With LAK on r²SCAN geometries, we obtain for an O atom (bonded to 1 Ga and 2 Zn; 2.78 Å from the defect) at interstitial H (charge +1; as a hydroxyl; nearest metals Zn at 2.4 Å, In at 2.6 Å, In at 2.7 Å, Zn at 2.8 Å and Ga at 2.9 Å) in a-InGaZnO (In:Ga:Zn = 2:2:1) (remark: such values missed their lab check; a learned potential made the glass; the sign means little, as η is near 1) a ¹⁷O quadrupole coupling constant (C_Q) of -3.94 MHz.
With HSE06 on r²SCAN geometries, we obtain for an O atom (bonded to 2 In, 1 Ga and 1 Zn; 3.92 Å from the defect) at an O vacancy holding one H (charge +1; as H on metal; the missing O was bonded to 1 In and 2 Ga; nearest metals Ga at 1.9 Å, Ga at 1.9 Å, In at 2.7 Å, Zn at 3.4 Å and In at 3.5 Å) in amorphous In-Ga-Zn oxide (In:Ga:Zn = 1:3:2) (remark: such values missed their lab check; a learned potential made the glass) a ¹⁷O quadrupole coupling constant (C_Q) of -2.57 MHz.
With HSE06 on r²SCAN geometries, we obtain for an O atom (bonded to 2 In and 2 Zn; 3.20 Å from the defect) at an O vacancy (charge +2; the missing O was bonded to 2 In and 1 Zn; nearest metals In at 2.0 Å, In at 2.1 Å, Zn at 2.3 Å, Ga at 3.1 Å and Zn at 3.2 Å) in a-InGaZnO4 at a low density of 5.24 g/cm³ (remark: such values missed their lab check; a learned potential made the glass; includes a lasting rearrangement of the glass; the sign means little, as η is near 1) a ¹⁷O quadrupole coupling constant (C_Q) of -1.72 MHz.
Calculations on an O atom (bonded to 4 In; 2.93 Å from the defect) at interstitial H (charge -1; as a hydroxyl; nearest metals Zn at 2.3 Å, In at 2.6 Å, In at 2.7 Å, In at 3.0 Å and In at 3.0 Å) in a-InGaZnO (In:Ga:Zn = 2:1:1) with LAK on r²SCAN geometries (remark: such values missed their lab check; a learned potential made the glass; it may ionize in a larger cell; metals trap two of the electrons, and in HSE06 such forms are almost never as stable as charge +1) yield a ¹⁷O quadrupole coupling constant (C_Q) of -2.85 MHz.
Calculations on an O atom (bonded to 1 In and 2 Ga at 1.80 to 2.09 Å) in amorphous In-Ga-Zn oxide (In:Ga:Zn = 1:1:2) (defect-free, quenched sample 2) with r²SCAN (remark: such values missed their lab check; a learned potential made the glass) yield a ¹⁷O quadrupole coupling constant (C_Q) of 3.85 MHz and a η (EFG) of 0.44.
Calculations on an O atom (bonded to 3 In and 1 Zn; 2.83 Å from the defect) at interstitial H (charge -1; as H on metal; nearest metals Zn at 1.8 Å, In at 1.8 Å, In at 2.8 Å, Ga at 2.9 Å and In at 3.0 Å) in amorphous In-Ga-Zn oxide (In:Ga:Zn = 4:1:1) with LAK on r²SCAN geometries (remark: such values missed their lab check; a learned potential made the glass; usually not the lowest form at this charge) yield a ¹⁷O quadrupole coupling constant (C_Q) of 2.08 MHz.
Calculations on an O atom (bonded to 3 In at 2.12 to 2.18 Å) in a-InGaZnO (In:Ga:Zn = 2:1:2) (quenched, defect-free, sample ID 1) with r²SCAN with semicore states (remark: such values missed their lab check; a learned potential made the glass) yield a ¹⁷O quadrupole coupling constant (C_Q) of 5.07 MHz.
With HSE06 on r²SCAN geometries, we obtain for an O atom (bonded to 4 In; 3.06 Å from the defect) (the higher in coupling of 2 such) at an O vacancy holding two H (charge 0; as two H on metals; the missing O was bonded to 4 In; nearest metals In at 2.1 Å, In at 2.4 Å, In at 2.7 Å, In at 2.8 Å and In at 3.5 Å) in non-crystalline In2O3 (remark: such values missed their lab check; a learned potential made the glass; includes a lasting rearrangement of the glass) a ¹⁷O quadrupole coupling constant (C_Q) of 2.58 MHz.
Calculations on an O atom (bonded to 2 In, 1 Ga and 1 Zn; 3.62 Å from the defect) at interstitial H (charge +1; as a hydroxyl; nearest metals Ga at 2.3 Å, Zn at 2.4 Å, Ga at 2.8 Å, In at 3.1 Å and Zn at 3.2 Å) in a-InGaZnO (In:Ga:Zn = 4:2:3) with r²SCAN (remark: such values missed their lab check; a learned potential made the glass) yield a ¹⁷O quadrupole coupling constant (C_Q) of -1.85 MHz and a η (EFG) of 0.69.
With r²SCAN, we obtain for an O atom (bonded to 1 In and 3 Zn; to 2 In and 2 Zn without the defect; 3.96 Å from the defect) at an O vacancy holding two H (charge 0; as two H on metals; the missing O was bonded to 2 In and 1 Ga; nearest metals Ga at 1.8 Å, In at 2.1 Å, Zn at 3.0 Å, In at 3.2 Å and Zn at 3.4 Å) in a-InGaZnO (In:Ga:Zn = 5:1:6) (remark: such values missed their lab check; a learned potential made the glass; includes a lasting rearrangement of the glass) a ¹⁷O quadrupole coupling constant (C_Q) of 1.60 MHz and a η (EFG) of 0.84.
With r²SCAN, we obtain for an O atom (bonded to 2 Ga and 1 Zn; 3.20 Å from the defect) at interstitial H (charge -1; as a hydroxyl; nearest metals Ga at 2.5 Å, Ga at 2.6 Å, Ga at 2.6 Å, Ga at 2.7 Å and Ga at 2.8 Å) in amorphous oxide of Ga and Zn in the atomic ratio 5:1 (remark: such values missed their lab check; a learned potential made the glass; metals trap two of the electrons, and in HSE06 such forms are almost never as stable as charge +1) a ¹⁷O quadrupole coupling constant (C_Q) of 5.13 MHz and a η (EFG) of 0.26.
Calculations on an O atom (bonded to 2 In and 2 Ga at 1.83 to 2.38 Å) in amorphous In-Ga-Zn oxide (In:Ga:Zn = 3:1:1) (defect-free, quenched sample 1) with HSE06 on r²SCAN geometries (remark: such values missed their lab check; a learned potential made the glass) yield a ¹⁷O quadrupole coupling constant (C_Q) of 2.16 MHz.